Calculated properties

compound  theory  remark  Ea from the adsorbed reactant [eV]
the reaction MoCp(CO)2* → MoCp(CO)* + CO* on Mo(321)  optB88-vdW//rev-vdW-DF2  the same calculation in rev-vdW-DF2 missed its lab check; the saddle has no imaginary mode on a rigid slab  0.20
the reaction COOH* → CO* + OH* on Ru(10-15)  r²SCAN+rVV10//rev-vdW-DF2  the same calculation in rev-vdW-DF2 missed its lab check  0.42